DFT results

* cobalt disilicide/α-Ga2O3(0001) Schottky contact: r²SCAN with HSE06 band edges (remark: this method failed its lab check) electron barrier height 0.99 eV, hole barrier height 3.63 eV
* vanadium(110)/polar orthorhombic hafnia-type hafnium oxide (110) interface: r²SCAN+rVV10 with HSE06 band edges electron barrier height 1.51 eV
* PdSn3/silicon(001) Schottky contact: r²SCAN with HSE06 band edges (remark: this method failed its lab check) electron barrier height 0.63 eV, hole barrier height 0.49 eV
* VPt/aluminum arsenide (001) Schottky contact: r²SCAN with HSE06 band edges (remark: this method failed its lab check) electron barrier height 0.83 eV, hole barrier height 1.16 eV
* amorphous Zr0.8Ba0.2O1.8 on GaN: r²SCAN with hybrid band edges (remark: a learned potential made the glass; this method failed a lab check: barrier for electrons) conduction band offset (CBO, Zr0.8Ba0.2O1.8 relative to GaN) 1.962 eV
* Hf3Rh5 on GaP(001): r²SCAN with HSE06 band edges (remark: this method failed its lab check) electron barrier height 1.10 eV, hole barrier height 1.13 eV
* single-layer h-BN in contact with copper(110): r²SCAN+rVV10 with HSE06 band edges electron barrier height 2.359 eV, hole barrier height 3.262 eV
* AuZn(100) [Pm-3m] contact on lead(II) oxide (100) [Pbcm]: r²SCAN+rVV10 with HSE06 band edges (remark: this method failed a lab check: a barrier's change between two metals on one substrate) electron barrier height 1.25 eV, hole barrier height 1.65 eV
* YZn/cadmium selenide (10-10) Schottky contact: r²SCAN with HSE06 band edges (remark: this method failed its lab check) electron barrier height -0.23 eV, hole barrier height 1.64 eV
* sodium/InGaP2(001) Schottky contact: r²SCAN with HSE06 band edges (remark: this method failed a lab check: a barrier's change between two contacts on one III–V crystal; this method failed a lab check: a barrier's change between two nitrides or other such compounds on Si or Ge) electron barrier height 0.64 eV, hole barrier height 1.09 eV
* hafnium monosilicide/silicon(001) Schottky contact, with Mo segregation: r²SCAN with HSE06 band edges (remark: this method failed its lab check) electron barrier height 0.45 eV, hole barrier height 0.67 eV
* I4/mcm Zr2Si(211) on P63cm YInO3(11-20): r²SCAN+rVV10 with HSE06 band edges (remark: this method failed a lab check: a barrier's change between two metals on one substrate) electron barrier height 0.16 eV, hole barrier height 3.41 eV
* Cu(001) on In2O3(11−20) (corundum structure): r²SCAN+rVV10 with HSE06 band edges electron barrier height -0.47 eV
* Pm-3m HoTl(110) on Fm-3m MnO(100): r²SCAN+rVV10 with HSE06 band edges (remark: this method failed a lab check: a barrier's change between two metals on one substrate; 4f levels left out) electron barrier height 0.46 eV, hole barrier height 2.55 eV
* P63/mmc Tm(10-10) on Pmn21 Cu2CdSiSe4(110): r²SCAN+rVV10 with HSE06 band edges (remark: this method failed a lab check: a barrier's change between two metals on one substrate; 4f levels left out) electron barrier height 0.20 eV, hole barrier height 1.38 eV
* nickel monosilicide/4H-SiC(000-1) Schottky contact: r²SCAN with HSE06 band edges (remark: this method failed its lab check) electron barrier height 1.82 eV, hole barrier height 1.32 eV
* amorphous Hf0.5Si0.5O1.22N0.52 on GaN: r²SCAN with hybrid band edges (remark: a learned potential made the glass; this method failed a lab check: barrier for electrons) conduction band offset (CBO, Hf0.5Si0.5O1.22N0.52 relative to GaN) 2.197 eV
* molybdenum ditelluride (001) [P2_1/m] contact on yttrium fluoride (010) [Pnma]: r²SCAN+rVV10 with HSE06 band edges (remark: this method failed a lab check: a barrier's change between two metals on one substrate) electron barrier height 4.31 eV, hole barrier height 6.01 eV
* vanadium(110)/polar orthorhombic hafnia-type zirconia(210) interface: r²SCAN+rVV10 with HSE06 band edges electron barrier height 1.15 eV
* Zr2Cu/gallium arsenide (001) Schottky contact: r²SCAN with HSE06 band edges (remark: this method failed its lab check) electron barrier height 0.43 eV, hole barrier height 0.79 eV
* V3Sb(100) [Pm-3n] contact on magnesium fluoride (110) [P4_2/mnm]: r²SCAN+rVV10 with HSE06 band edges (remark: this method failed a lab check: a barrier's change between two metals on one substrate) electron barrier height 2.20 eV, hole barrier height 7.43 eV
* tungsten disilicide/zinc oxide (10-10) Schottky contact: r²SCAN with HSE06 band edges (remark: this method failed its lab check) electron barrier height -0.18 eV, hole barrier height 2.68 eV
* Nb3Pb/diamond(001) Schottky contact: r²SCAN with HSE06 band edges (remark: this method failed its lab check) electron barrier height 4.06 eV, hole barrier height 1.23 eV
* zirconium diboride/Ga2AsP(001) Schottky contact: r²SCAN with HSE06 band edges (remark: this method failed a lab check: a barrier's change between two contacts on one III–V crystal; this method failed a lab check: a barrier's change between two nitrides or other such compounds on Si or Ge) electron barrier height 0.78 eV, hole barrier height 1.02 eV
* amorphous Be0.8Si0.2O1.2/single-layer tungsten disulfide: r²SCAN with hybrid band edges (remark: a learned potential made the glass; this method failed its lab check) conduction band offset (CBO, Be0.8Si0.2O1.2 relative to WS2) 2.983 eV, valence band offset (VBO, hole barrier) 3.281 eV
* vanadium disilicide/silicon(110) Schottky contact, with In segregation: r²SCAN with HSE06 band edges (remark: this method failed its lab check) electron barrier height 0.75 eV, hole barrier height 0.36 eV
* Pm-3m TiIr3(111) on P63mc BeO(0001)A: r²SCAN+rVV10 with HSE06 band edges (remark: this method failed a lab check: a barrier's change between two metals on one substrate) electron barrier height 4.76 eV, hole barrier height 4.84 eV
* palladium(001)/calcium oxide (001) interface: r²SCAN+rVV10 with HSE06 band edges electron barrier height 2.95 eV
* CaGe2 on 6H-SiC(0001): r²SCAN with HSE06 band edges (remark: this method failed its lab check) electron barrier height 1.11 eV, hole barrier height 1.79 eV
* bismuth(0001) [R-3m] contact on scandium nitride (100) [Fm-3m]: r²SCAN+rVV10 with HSE06 band edges (remark: this method failed a lab check: a barrier's change between two metals on one substrate) electron barrier height 0.23 eV, hole barrier height 0.69 eV
* P63/mmc Be(10-10) on P3221 CaIr2P2(10-10): r²SCAN+rVV10 with HSE06 band edges (remark: this method failed a lab check: a barrier's change between two metals on one substrate) electron barrier height 0.50 eV, hole barrier height 0.17 eV
* molybdenum phosphide (10-11) [P-6m2] contact on Fe3Al2Si3(001) [P-1]: r²SCAN+rVV10 with HSE06 band edges (remark: this method failed a lab check: a barrier's change between two metals on one substrate) electron barrier height 0.78 eV, hole barrier height 0.23 eV